DFT results

[rev-vdW-DF2//r²SCAN+rVV10] otherwise adsorbate-free GaAs(110) surface, reaction AsH2* → AsH* + H* (decomposition of an adsorbed fragment; the group's H moves to a surface As atom that is three or more bonds from its site, and its As atom bonds to a surface As atom that is three or more bonds from its site) at two bonded surface atoms (Ga-AsH2 and As-H), 1.35 nm² surface cell (remark: r2SCAN+rVV10 missed its lab check on barriers; a lower path may exist): reaction barrier = 1.44 eV, ΔE‡_rev = 0.09 eV
[ωB97X-D3(BJ)] gaseous Mg(OH), name: hydroxomagnesium: harmonic frequency 1 of 3 (lowest to highest) = 159 1/cm, harmonic frequency 2 of 3 (lowest to highest) = 758 1/cm, harmonic frequency 3 of 3 (lowest to highest) = 4066 1/cm
[PBE0-D3(BJ)//ωB97X-D3(BJ)] the gas-phase ion-pair formation e⁻ + ICl2 → ICl⁺ + Cl⁻ + e⁻ (remark: not checked against measurements): reaction threshold energy from thermochemistry at 0 K = 7.47 eV
[r²SCAN+rVV10//rev-vdW-DF2] decomposition of adsorbed CH₃N(C)CH₂ to adsorbed CH₃NC and adsorbed CH₂ on the Ir(111) surface (remark: the same calculation in rev-vdW-DF2 missed its lab check; the barrier may be too low, as DFT didn't follow the whole path): transition-state energy relative to the adsorbed reactant = 0.89 eV